Calculated properties

crystal & symmetry & case & functional & remark & result \\
\hline
Sr-Ir-Ga-Sn compound SrIr2GaSn & Cmme, orthorhombic & Bi(Sn), 1-in-6 replacement & HSE12 & - & mean density of states in a window of roughly ±0.4 eV centred on EF 0.323 states/eV per atom \\
Rh-Ni compound RhNi3 & P63/mmc, hexagonal & - & GGA-PBEsol & - & mean density of states in a window of roughly ±0.2 eV centred on EF 1.627 states/eV per atom; near-EF spin polarization -61.53 %; largest local magnetic moment (spin contribution) 0.802 Bohr magnetons \\
In2ZnPdPt2Hf3 (010) & Amm2, orthorhombic & thickness t = 19.3 Å & r²SCAN & - & calculated bandgap energy 0.00 eV \\
L12 Pd3Ti & - & Nb(Ti), 1-in-8 replacement & r²SCAN & - & ΔE_sub 1.42 eV \\
2H-tantalum disulphide & - & Sn(S), dopant: Sn, 25% & r²SCAN+D3(BJ) & - & cell parameter a 3.266 Å; mean distance between the dopant and its 3 nearest neighbours 2.979 Å \\
Al2PAs & R-3m & Sb substituting for As, 5.56% Sb & r²SCAN & - & mean density of states in a window of roughly ±0.4 eV centred on EF 0.265 states/eV per atom \\
TbBa2SbO6 & Fm-3m, cubic & - & GGA-PBEsol & - & net magnetic moment μ 0.60 Bohr magnetons per atom \\
magnesium manganese oxide (Mg3MnO4) & I4/mmm, tetragonal & (100) slab, thickness t = 6.4 Å & rigid-ion Morse (force field) & not the ground state & surface formation energy 1.05 J m-2 \\
Sn5Cd3Zn3GeAs12 & P1, triclinic & - & r²SCAN+rVV10 & doubtful: it includes the strain energy of another functional's geometry & ΔEf -0.19 eV per atom \\
Zr-Co-Sn compound Zr2Co2Sn & P4/mbm, tetragonal & (101) slab, thickness t = 11.9 Å & SOGGA & - & mean density of states in a window of roughly ±0.2 eV centred on EF 0.890 states/eV per atom \\
tritin tetraoxide (Sn3O4) & P21/c, monoclinic & Ir(Sn) (6-fold site), 1-in-12 replacement & rVV10 & - & ΔE_sub 3.14 eV \\
silver zinc fluoride (Ag2ZnF5) & Cc, monoclinic & - & GGA-PBEsol & - & cell parameter a 11.82 Å; b lattice parameter 5.459 Å; c-axis length 7.493 Å \\
NiAs-type scandium monotelluride & P63/mmc, hexagonal & Mg(Sc), dopant: Mg, 5.56% & r²SCAN & - & mean density of states in a window of roughly ±0.4 eV centred on EF 0.729 states/eV per atom \\
Ni6BSn2 & Fm-3m, cubic & - & MACE-MPA-0 (machine-learned potential) & - & mean atomic volume 12.3 Å³ per atom \\
ordered Ag3PTe0.5S3.5 & Pm, monoclinic & - & M06-SX & - & calculated bandgap energy 1.98 eV \\
Hf5Zr3C8 & P3m1 & - & GGA-PBEsol & - & mean density of states in a window of roughly ±0.4 eV centred on EF 0.165 states/eV per atom \\
cesium zinc arsenide (CsZnAs) & P63/mmc, hexagonal & neutral F(i), cell size N_atoms = 24 & TPSS & - & calculated energy gap between occupied and unoccupied states 0.000 eV \\
Mg3Y3IrCuZn & P3 & neutral Mg vacancy, 27-atom cell & r²SCAN+SOC & - & mean density of states in a window of roughly ±0.4 eV centred on EF 0.727 states/eV per atom \\
Au-Zn-In compound Au2Zn2In & I4/mmm, tetragonal & (101) slab, thickness t = 10.7 Å & r²SCAN+D3(BJ)+SOC & doubtful: it includes the strain energy of another functional's geometry & surface formation energy 1.14 J m-2 \\
Ru-Co-Ni-Rh compound Ru2Co2NiRh & Pmm2, orthorhombic & - & r²SCAN & - & mean density of states in a window of roughly ±0.4 eV centred on EF 1.083 states/eV per atom; near-EF spin polarization -30.69 %; largest local magnetic moment (spin contribution) 1.968 Bohr magnetons \\
Ti-Rh-Pd compound Ti3Rh2Pd & P4/mmm, tetragonal & (110) slab, thickness t = 6.1 Å & GGA-PBEsol & - & electron work function 4.29 eV \\
Ti2NbCN2 & I4mm & (100) surface, 6.1 Å film & BLYP & - & mean density of states in a window of roughly ±0.2 eV centred on EF 0.553 states/eV per atom \\
tantalum tungsten molybdenum nitride (TaWMo2N4) & C2, monoclinic & neutral V(N) (next to 3 Mo, 1 Ta and 2 W), pure-element reservoirs, 24-atom supercell & optB88-vdW & doubtful: it includes the strain energy of another functional's geometry & formation enthalpy 1.29 eV \\
Ti-Al compound Ti4Al & Imma, orthorhombic & (100) slab, thickness t = 6.6 Å & rev-vdW-DF2 & - & mean density of states in a window of roughly ±0.2 eV centred on EF 1.648 states/eV per atom \\